[B3LYP-D4/C-PCM] second transition state in the aqueous oxidation of the Si-Si bond of Si(OH)3-SiH2BH3⁻ (a cluster model of boron-doped silicon) by peracetic acid, 3 further explicit waters, etchant at 1 mol/L, multistep oxidation; at this point: H transfer: Si-Si distance (bond to the leaving group) = 2.358 Å, magnitude of the imaginary frequency = 488 cm-1
[BEEF-vdW on rev-vdW-DF2 geometries] bare monoclinic ZrO2(-111), ordered monolayer of C6H6O (R-OH → RO* + H*, R = phenyl, H* on a surface anion) (remark: this kind of calculation missed its lab check): packing density with the lowest energy per molecule (out of 2.25 and 4.51) = 2.25 molecules/nm²
[RPBE] 2H-tungsten diselenide, complex formed by substitutional molybdenum on the tungsten site and substitutional phosphorus on the selenium site, 2H polytype, at the measured lattice, charge -1, Cs symmetry, local vibrational mode: the highest of 4: harmonic wavenumber = 375 cm-1
[r2SCAN on HSE06 geometries] alpha-quartz silica [P3221], complex formed by substitutional carbon on the silicon site and substitutional zirconium on the silicon site, charge -1, spin 1/2, about C1 symmetry, nucleus: Zr with 5 O at 1.94 to 2.13 Å, part of the defect, 3.04 Å from the atom with the most spin (remark: a lower, rearranged state exists; the isotropic part lacks core polarization; in a test radical the isotropic part was over 25% off the all-electron value): axial ⁹¹Zr hyperfine coupling b (A∥ = a + 2b) = -2.86 MHz
[DLPNO-CCSD(T)/CBS//B3LYP-D4 plus ωB97M-V/SMD solvation] Si–O bond cleavage in Si(OSiH3)(OH)2-OSiH3 (a cluster model of SiO2) by OH⁻ in aqueous solution, 1 further explicit water, etchant at 1 mol/L, associative path (remark: this method missed its lab check; with so few waters the barrier may be far off): Gibbs energy barrier at 25 °C (largest rise from the reactants or any minimum reached first) = 56.5 kJ/mol, log10 of the Eyring rate per bond in s⁻¹ (25 °C, 1 mol/L of etchant) = 2.9
[HSE06] beta-Ga2O3 [C2/m], Ge on Ga's site next to N on O's site, charge +1, spin 1/2, on the Ga site with 4 O at a mean 1.84 Å and the O site with 3 Ga at a mean 1.87 Å, about C1 symmetry, nucleus: Ga with 4 O at 1.83 to 1.86 Å, 3.42 Å from the atom with the most spin (remark: the isotropic part lacks core polarization): isotropic ⁶⁹Ga hyperfine coupling a = -7.35 MHz, axial ⁶⁹Ga hyperfine coupling b (A∥ = a + 2b) = 0.39 MHz
[r2SCAN ΔSCF] a-InGaZnO4 (low density, 5.24 g/cc), O atom (neighbours Ga at 1.82 Å (which has 4 O), In at 2.16 Å (5 O), In at 2.19 Å (6 O); 3.47 Å from the defect) at an O vacancy with one H 2.3 Å away (charge +1; as H on metal; the missing O was bonded to 1 In, 1 Ga and 1 Zn; the metals nearest to the vacant site are In at 2.1 Å, Zn at 2.4 Å, Ga at 3.3 Å, In at 3.5 Å and Zn at 3.7 Å) (remark: not checked against measurements; a learned potential made the glass; includes a lasting rearrangement of the glass; without the cell's charged background, about 0.2 eV higher per unit of positive charge): core-level O 1s binding-energy shift (relative to its element's mean in the defect-free film) = -0.35 eV
[r2SCAN+rVV10//rev-vdW-DF2] the reaction Hf(NH3)CpCl* → HfCpCl* + NH3* on Hf/N-terminated HfN(100) (remark: this method puts whole depositions too far uphill): reaction energy (each species adsorbed separately) = -0.72 eV